Computed values

Al2TaNbO8 [Cm] was studied in AM05, where its calculated largest gap near EF equals 3.642 eV and its calculated HOMO-LUMO energy gap ΔEHL equals 3.642 eV.